First-principles data

We ran HSEsol on orthorhombic InS [Pnnm] and found that its total magnetic moment per atom is 0.00 Bohr magnetons per atom.
We ran r2SCAN+rVV10 on the (0001) surface of Ra2As [P-3m1] and found that its work function Φ is 2.74 eV.